triclinic ordered Si0.5Ge1.5COS in No. 1 by LDA -> average electron effective mass 0.41 mₑ